First-principles data

With HSE06 on r2SCAN geometries, we obtain for an O atom (bonded to 1 In, 1 Ga and 1 Zn; 3.09 Å from the defect) at an O vacancy holding one H (charge -1; as H on metal; the missing O was bonded to 1 Ga and 3 Zn; nearest metals Zn at 2.0 Å, Ga at 2.2 Å, Zn at 2.5 Å, Zn at 2.5 Å and Zn at 2.7 Å) in a-InGaZnO4 (low density, 5.53 g/cc) (remark: such values missed their lab check; a learned potential made the glass; it may ionize in a larger cell; metals trap two of the electrons, and in HSE06 such forms are almost never as stable as charge +1) a C_Q(¹⁷O) of 5.13 MHz.